DFT results

HfPt2S8Sn in C2/c, No. 15; LAK (remark: doubtful); electron band mass: 0.47 m0